magnesium tin zinc oxide MgSn<sub>2</sub>ZnO<sub>4</sub> (Cmmm, orthorhombic) by DFT (PBEsol) (remark: doubtful: the cell and its end members may not have kept one structure) => E<sub>mix</sub> (ref. Mg<sub>3</sub>ZnO<sub>4</sub> and Sn<sub>3</sub>ZnO<sub>4</sub>, both Cmmm) 178.4 meV/atom